Computed values

[rev-vdW-DF2] dissociation of adsorbed CH3OH to adsorbed CH2OH and H on Ir(111) with 3.1 preadsorbed acetylacetonate ligands per nm², 1.61 nm² cell, acac: acetylacetonate (remark: this method missed its lab check on clean surfaces' barriers; the layer has a lower arrangement that the search missed; the search may have missed a lower arrangement of the layer; it binds differently on the clean surface; the clean surface's cell may differ in width): change in transition-state energy from the clean surface, with both energies relative to the gas = 0.89 eV
[r2SCAN+rVV10//rev-vdW-DF2] HCOOH* → HCOO* + H* step on an Rh(111) slab with 2.5 Me-amd per nm² already adsorbed, 1.57 nm² cell, Me-amd: N,N'-dimethylacetamidinate (remark: the same calculation in rev-vdW-DF2 missed its lab check on clean surfaces' barriers; the slab's lower magnetic state isn't used; the clean surface's value is doubtful; the clean surface's cell may differ in width): change in transition-state energy from the clean surface, with both energies relative to the gas = -0.12 eV
[r2SCAN+rVV10//rev-vdW-DF2] reaction (CH3)2NNH2* → N(CH3)2* + NH2* on Ru(0001) precovered with 3.1 Me-amd per nm², 1.59 nm² cell, Me-amd: N,N'-dimethylacetamidinate (remark: the same calculation in rev-vdW-DF2 missed its lab check on clean surfaces' barriers; the barrier may be too high, as the path starts above the reactants' lowest state; the clean surface's cell may differ in width): change in transition-state energy from the clean surface, with both energies relative to the gas = 2.07 eV
[optB88-vdW//rev-vdW-DF2] reaction MoO2(acac)2* → MoO2(CH3C(O)CHC(CH2)O)(acac)* + H* on Mo(321) precovered with 7.8 O per nm², 1.67 nm² cell, acac: acetylacetonate (remark: the same calculation in rev-vdW-DF2 missed its lab check on clean surfaces' barriers; the clean surface was searched harder than the layer; it binds differently on the clean surface): change in transition-state energy from the clean surface, with both energies relative to the gas = 3.22 eV